First-principles data

formula & symmetry & case & measured & functional & remark & result \\
\hline
Sc$_6$IrCo$_5$ intermetallic & C2/m, monoclinic & - & - & r2SCAN & doubtful & largest spin moment on one atom 1.127 μB \\
strontium cobalt iridium oxide (Sr$_3$CoIrO$_6$) & R-3c, rhombohedral & neutral Co vacancy defect (VCo), 44-atom cell & - & r2SCAN & - & mean outward shift of the defect site's first shell of neighbours 0.183 Å; largest shift of a host atom 0.204 Å \\
potassium rhodium selenide (KRhSe$_2$) & P-3m1, trigonal & - & - & PBEsol & - & calculated smallest direct gap 0.981 eV \\
L10 NbIr & - & Na substitutional on Ir (NaIr), 1 in 16 & - & r2SCAN+SOC & doubtful: it includes the strain energy of another functional's geometry & substitution energy 3.34 eV \\
MgCd3Sn2O6 & Pm & - & - & LDA & - & calculated widest gap near the Fermi level 0.514 eV; calculated gap between filled and empty levels 0.514 eV \\
CdGaNO & Pca21 & (010) surface, 13.8 Å film & - & PBEsol & - & surface energy 0.92 J/m2 \\
indium gallium aluminum phosphide (In$_2$GaAl$_3$P$_6$) & P3m1, trigonal & neutral Al vacancy defect (VAl) (site 2 of 3), 36-atom cell & - & revTPSS & doubtful: the moment doesn't fit the electron count, so bands are partly filled on this k-mesh & net spin moment of the cell 1.75 μB; largest spin moment on one atom 0.225 μB \\
PtNi2 & C2/m & (100) surface, 7.7 Å film & - & PBEsol & - & surface energy 2.54 J/m2 \\
PtTa$_2$S$_4$Se$_2$ & C2/m, monoclinic & - & - & r2SCAN+D3(BJ) & - & bulk modulus 47 GPa \\
ordered GaTe$_{0.5}$Se$_{0.5}$ & Pnma, orthorhombic & atomically thin sheet, 2 layers & - & r2SCAN+rVV10 & - & electron affinity 3.89 eV \\
Y$_2$ZrZn$_3$ intermetallic & P-3m1, trigonal & (10-10) surface, 12.6 Å film & - & PBEsol & - & density of states within about 0.2 eV of the Fermi level 1.011 states/eV per atom \\
MgNb2Ir2 & P4/mbm & Hf substituting for Nb, 1 in 12 & - & PET-OMat-S (machine-learned potential) & - & substitution energy -0.70 eV \\
cobalt selenide (CoSe) & R-3m, rhombohedral & - & CoSe (P63/mmc): formation enthalpy = -14.6 kcal/mol (298 K) & MACE-MPA-0 (machine-learned potential) & doubtful: it includes the strain energy of another functional's geometry & energy of formation -0.25 eV/atom \\
Tl$_2$CrFI$_3$ & Immm, orthorhombic & - & - & PBEsol+DMFT & - & largest lasting moment of a d shell in the paramagnet 3.929 μB; largest instantaneous moment of a d shell 3.966 μB \\
BaCuAsS$_4$ & I-4, tetragonal & neutral native S interstitial ($\mathrm{S_{i}}$), 28-atom cell, from the pure elements & - & r2SCAN & - & defect formation energy -0.09 eV \\
G-phase MnAl$_{12}$ & - & Fe substitutional on Mn (FeMn), 1 in 4 & - & PBEsol & - & substitution energy 0.02 eV \\
Ba6RhSb2 & P31m & neutral Ba vacancy (12-fold site), 27-atom cell, from the pure elements & - & SevenNet-0 (machine-learned potential) & - & defect formation energy 1.04 eV \\
Zr$_4$NbPd$_3$ intermetallic & P4/mmm, tetragonal & - & - & HSEsol & - & calculated band gap 0.00 eV \\
HfZrNi4 & F-43m & neutral Hf-on-Zr antisite, 24-atom cell & - & r2SCAN & - & mean outward shift of the defect site's first shell of neighbours -0.007 Å; largest shift of a host atom 0.007 Å \\
Sc$_5$MnCu$_4$ intermetallic & P4/mmm, tetragonal & - & - & r2SCAN & doubtful & shear modulus (Hill average) 40.12 GPa; Young's modulus (Hill average) 104.0 GPa; elastic constant C11 127.7 GPa; elastic constant C12 59.03 GPa; elastic constant C13 66.20 GPa; elastic constant C33 124.4 GPa \\
Zr$_2$Pt$_2$Ga intermetallic & C2/c, monoclinic & - & - & PBEsol & without LO-TO splitting & top optical phonon 240 cm-1 \\
Mn2Ga5 & P4/mbm & (100) surface, 8.7 Å film & - & r2SCAN & doubtful: it includes the strain energy of another functional's geometry & surface energy 1.09 J/m2 \\
ordered Mg$_{0.25}$Cd$_{0.75}$Se$_{0.25}$Te$_{0.75}$ & Amm2, orthorhombic & neutral Se vacancy defect (VSe), 32-atom cell & - & HSE06 & - & calculated widest gap near the Fermi level 1.837 eV; calculated gap between filled and empty levels 1.837 eV \\
cesium selenide (Cs$_2$Se$_3$) & Cmc2$_1$, orthorhombic & - & - & r2SCAN & - & hole mass (harmonic mean over directions) 2.459 m_e \\